{"formula": "Mg4IrCu", "sg": "I422", "xc": "DFT (r2SCAN)", "field gradient Vzz (Ir) [×10²¹ V/m²]": -22.1, "field gradient's asymmetry (Ir)": 0.00}
{"formula": "monoclinic Ti₂PbO₆", "sg": "C2/m, #12", "case": "p-type conduction", "xc": "HSE06 + SOC", "Seebeck coefficient at 300 K (doping 1e+18 per cm³) [μV/K]": 681, "Seebeck coefficient at 300 K (doping 1e+19 per cm³) [μV/K]": 482, "Seebeck coefficient at 300 K (doping 1e+20 per cm³) [μV/K]": 285, "Seebeck coefficient at 300 K (doping 1e+21 per cm³) [μV/K]": 102}
{"formula": "rhombohedral Bi₂Au₃K₃", "sg": "R3̄m, #166", "xc": "r2SCAN+rVV10", "field gradient Vzz (Au) [×10²¹ V/m²]": -33.0, "field gradient's asymmetry (Au)": 0.36, "quadrupole coupling size (Au) [MHz]": 437, "highest NQR line (Au) [MHz]": 223}
{"formula": "tetragonal Bi₂Ba₄O", "sg": "I4mm, #107", "case": "tellurium substituting for bismuth, site 2a at 0 0 0.53, in the growth that favours it most", "xc": "r2SCAN+rVV10 with HSE06 band edges", "remark": "further charges may be stable", "formation energy with Fermi level at valence band top (charge +1) [eV]": -0.93, "formation energy with Fermi level at valence band top (charge 0) [eV]": 0.13}
{"formula": "tetragonal AgKO", "sg": "I4/mmm, #139", "case": "barium substituting for potassium, in the growth that favours it most", "xc": "r2SCAN with HSE06 band edges", "remark": "further charges may be stable", "formation energy with Fermi level in mid gap [eV]": 0.56}
{"formula": "tetragonal Mn₄HfP₂", "sg": "P4₂/mnm, #136", "xc": "r2SCAN + SOC", "magnetic anisotropy constant [MJ/m³]": 0.99, "magnetic anisotropy energy [meV per magnetic atom]": 0.14}
{"formula": "MoPd2Au2", "sg": "P-3m1", "xc": "DFT (r2SCAN)", "field gradient Vzz (Au) [×10²¹ V/m²]": 10.7, "field gradient's asymmetry (Au)": 0.00, "quadrupole coupling size (Au) [MHz]": 141, "highest NQR line (Au) [MHz]": 70.5}
{"formula": "trigonal SiH", "sg": "P3̄m1, #164", "case": "at 300 K", "xc": "r2SCAN+rVV10", "frequency below which heat is carried (50%) [cm-1]": 78, "frequency below which heat is carried (90%) [cm-1]": 379}
{"formula": "BiI3 on InSe", "xc": "r2SCAN+rVV10", "interface dipole [eV]": -0.047}
{"formula": "monoclinic ScCa₂SbO₆", "sg": "P2₁/c, #14", "case": "magnesium substituting for scandium, in the growth that favours it most", "xc": "r2SCAN with HSE06 band edges", "formation energy with Fermi level in mid gap [eV]": -0.60}
{"formula": "L12 Ni₃Si(110) contact to orthorhombic Cd₂GeAs₄(001)", "xc": "r2SCAN+rVV10 with HSE06 band edges", "remark": "this method failed a lab check: a barrier's change between two metals on one substrate", "electron barrier [eV]": 0.63, "hole barrier [eV]": 0.10}
{"formula": "orthorhombic LaCN₂F", "sg": "Cmcm, #63", "xc": "GW (G0W0@r2SCAN)", "computed band gap [eV]": 4.85}